Simulation summary

An O atom (bonded to 2 In and 2 Zn; 3.09 Å from the defect) at an O vacancy holding two H (charge +2; as one H on metal and a hydroxyl; the missing O was bonded to 2 In and 1 Zn; nearest metals Zn at 1.8 Å, In at 2.2 Å, In at 2.5 Å, In at 3.4 Å and In at 3.4 Å) in a-InZnO (In:Zn = 5:1) was studied in HSE06 on r²SCAN geometries (remark: such values missed their lab check; a learned potential made the glass; the sign means little, as η is near 1), where its C_Q(¹⁷O) equals 1.54 MHz.

Within HSE06, nitrogen diffusing interstitially in zirconium silicate in I4_1/amd, tetragonal (path: the lowest for long-range travel, charge +3) (remark: not checked against measurements) is found to have a ΔP_min, lowest principal value of the transition-state elastic dipole tensor less the orientational average of the ground-state one (P > 0 for expansion) of -1.3 eV, an intermediate principal value of the saddle-point elastic dipole tensor relative to the orientation-averaged ground state (positive = expansive) of 4.7 eV and a maximum eigenvalue of the elastic dipole difference P_saddle − ⟨P_gs⟩, with ⟨ ⟩ the average over orientations (positive = expansive) of 8.5 eV.

Within r²SCAN ΔSCF on r²SCAN+rVV10 geometries, a surface Hf atom (bonded to 4 O and 2 H, and to Si of the adsorbate; 0.8 Å below the adsorbate-free surface's top heavy atom) beside intact adsorbed Si2H6 on bare, unpassivated (001) surface of the monoclinic polymorph of HfO2 (coverage = 0.95/nm2) (remark: its lab check passed, but had no case like this; the surface is metastable, as it has a lower form; at best metastable, as a reacted form is lower; a bond of the surface opens; less sure for a transition metal in a compound) is found to have a Hf 4f7/2 chemical shift referenced to the substrate's own Hf 4f7/2 line of -0.18 eV, an initial-state contribution to the Hf 4f7/2 core-level shift relative to the substrate peak of -0.21 eV and a relaxation contribution to the Hf 4f7/2 chemical shift with respect to the substrate peak of 0.03 eV.

Within ωB97M-V/SMD//B3LYP-D4, the aqueous cleavage of the Si-N bond of SiCl(OH)2-NHSiH3 (a cluster model of nitride with leftover Cl) by H2F3⁻ (microsolvated by 3 extra waters, 1 mol/L etchant, associative route) (remark: this method missed its lab check) is found to have an electronic energy change on forming the reactant complex from the isolated reactants of -58.9 kJ mol⁻¹, an E_elec rel. to isolated reactants (TS1, Si-F formation/H transfer) of -36.6 kJ mol⁻¹, an E_el(INT1, adduct) − E_el(separated reactants) of -81.4 kJ mol⁻¹, an electronic energy of TS2 (H transfer) relative to the separated reactants of -63.3 kJ mol⁻¹, a relative electronic energy of the second intermediate (adduct, separated reactants set to zero) of -97.7 kJ mol⁻¹ and an electronic energy of the third transition state (Si–N bond breaking) with respect to the separated reactants of -79.2 kJ mol⁻¹.